With scalar-relativistic r²SCAN, we obtain for an isolated W⁰–Hg⁰ atom pair (stationary Hg atom bombarded by W at the stated lab energy, classical treatment, repulsive wall only, lowest state found) (remark: not checked against measurements) a nuclear stopping cross section at 192 eV of 551 eV Å², a nuclear stopping cross section at 575 eV of 1080 eV Å², a nuclear stopping cross section at 1916 eV of 2150 eV Å² and a nuclear stopping cross section at 5749 eV of 3790 eV Å². Calculations on an isolated pair of neutral Lu and Tl atoms (lowest electronic state found, classical scattering by the repulsive part of the potential, Lu striking Tl at rest, by laboratory energy) with scalar-relativistic r²SCAN (remark: not checked against measurements) yield a nuclear stopping cross section at 186 eV of 533 eV Å², a nuclear stopping cross section at 557 eV of 1040 eV Å², a nuclear stopping cross section at 1856 eV of 2050 eV Å² and a nuclear stopping cross section at 5568 eV of 3600 eV Å².